Calculated properties

| formula | system | theory | remark | change in ionisation energy from the bare film (from the bulk band edge, mean of both faces) [eV] |
|---|---|---|---|---|
| unsupported 2-cation-layer HfO2 (110) slab cleaved from the tetragonal P42/nmc phase | 2 adsorbed H2O per face per 26 Å² surface unit cell, indices based on a 3.6 × 3.6 × 5.2 Å unit cell | HSE06 on r²SCAN+rVV10 geometries | not checked against measurements; the bare film was held to its symmetry; sensitive to the arrangement of H | -1.91 |
| unsupported 2-cation-layer ZrO2 (110) slab cleaved from the tetragonal P42/nmc phase | 2 adsorbed H2O per face per 26 Å² surface unit cell, indices based on a 3.6 × 3.6 × 5.2 Å unit cell | r²SCAN+rVV10 | not checked against measurements; the bare film was held to its symmetry; sensitive to the arrangement of H | -1.43 |
| a free-standing (010) film of 6 cation layers cut from polar orthorhombic (Pca21) Hf0.5Zr0.5O2 | polar axis c, Hf and Zr in alternate planes, with 2 H2O taken up on each face per 27 Å² cell | one-shot HSE06 on r²SCAN+rVV10 orbitals and geometries | not checked against measurements; sensitive to the arrangement of H | -0.72 |